First-principles data

Q: What does r2SCAN+rVV10 give for GaS3Sb (Pnma)?
A: The volume per atom is 22.7 Å^3/atom.